r2SCAN meta-GGA predicts that monoclinic Cu₁₃Ta₄Nb₈O₃₆ (copper tantalum niobium oxide) [C2/m, #12] has a density of 5.69 g/cm³, a cohesive energy of 6.00 eV/atom and a states at Fermi level of 0.177 per eV per atom. r2SCAN meta-GGA gives cubic PaIrSi (protactinium iridium silicide) [F-43m, #216] a density of 11.64 g/cm³, an energy above competing phases of 301 meV/atom and a cohesive energy of 6.76 eV/atom.